First-principles data

1. monoclinic Cu2MoO5 (space group No. 12): r²SCAN hole effective mass along [010] 3.0 m0, hole effective mass along a 6.2 m0, hole effective mass perpendicular to the ab plane 9.6 m0
2. orthorhombic MgMnF4 (space group No. 65): r2SCAN+U hole effective mass along a 2.4 m0, effective mass of holes in the c direction 3.8 m0
3. Cs2PdCrS4 (space group Fddd): r2SCAN+rVV10 hole effective mass along a 1.1 m0, hole effective mass along [010] 3.1 m0, effective mass of holes in the c direction 3.2 m0
4. monoclinic Pb2RhF7 (space group No. 14): r²SCAN hole effective mass along a 4.5 m0, hole effective mass along [010] 8.9 m0, effective mass of holes in the c direction 13 m0
5. EuVO4 (space group I41/amd): r²SCAN effective mass of holes in the a–b plane 6.2 m0, effective mass of holes in the c direction 7.3 m0
6. triclinic TlCu2ZrCl8 (space group No. 2): r2SCAN+rVV10 hole effective mass along a 2.5 m0, hole effective mass at 9° from the c axis 24 m0
7. monoclinic CrUI6 (space group No. 12): r2SCAN+U+rVV10 hole effective mass at 10° from the c axis 0.70 m0, hole effective mass along [010] 1.8 m0, mh* (10° from a*) 16 m0
8. tetragonal CsRbSr2As2 (space group No. 99): r2SCAN+rVV10 effective mass of holes in the a–b plane 1.3 m0, effective mass of holes in the c direction 0.53 m0
9. brookite (TiO2): r²SCAN effective mass of holes in the c direction 1.5 m0, hole effective mass along [010] 1.7 m0, hole effective mass along a 2.1 m0 [expt.: TiO2 (anatase, I41/amd): hole mass = 0.8 m_e (298 K), hole mass = 0.8 m_e]
10. C14H13NO4S (space group P21): r2SCAN+rVV10 hole effective mass along [010] 1.1 m0
11. monoclinic KMnCl4 (space group No. 15): r2SCAN+U+rVV10 hole effective mass at 21° from [101] 4.5 m0, hole effective mass at 21° from [10−1] 17 m0
12. monoclinic Li2USnSe4 (space group No. 10): r²SCAN hole effective mass perpendicular to the ab plane 0.44 m0, hole effective mass along [010] 0.80 m0, hole effective mass along a 2.7 m0